DFT results

1. W in Im-3m: revPBE density of states within about 0.2 eV of the Fermi level 0.456 states/eV per atom, mean Fermi velocity 7.933 10⁵ m/s, shear modulus (Hill average) 148.1 GPa, Young's modulus (Hill average) 381.0 GPa, elastic constant C11 503.8 GPa, elastic constant C12 194.5 GPa [observed: shear modulus = 161 GPa (approximate value), Young's modulus = 415 GPa (293 K), C11 = 523 GPa (bcc, single crystal, 298 K), C12 = 204 GPa (single crystal, 300 K)]
2. NbVN2 in P3m1, [1-100] axis strained by +2%, remaining dimensions unchanged: vdW-DF-cx (remark: doubtful: the average over energy may be far from the value at the Fermi level itself, and can even change the other way) density of states within about 0.2 eV of the Fermi level 0.578 states/eV per atom
3. WSeO6 in P4mm, on the lattice of WMoO6: r2SCAN density of states within about 0.2 eV of the Fermi level 0.278 states/eV per atom
4. beta′-AgZn in Pm-3m, +1% [111] uniaxial strain: PBE+SOC density of states within about 0.2 eV of the Fermi level 0.241 states/eV per atom, mean Fermi velocity 14.75 10⁵ m/s